Within DFT (r2SCAN), CaGa2Te4 [#66] is found to have a maximum directional lattice thermal conductivity at 300 K from the Boltzmann transport equation with r2SCAN of 1.88 W m⁻¹ K⁻¹.
Within hybrid DFT (HSE06), rubidium tantalate [#160] is found to have a calculated bandgap energy of 3.81 eV.